DFT results

Fe3 Ni1 O6 in Cmmm, no. 65, -4.5% [001] uniaxial strain by PBEsol (remark: doubtful) => volume per atom 9 A^3/atom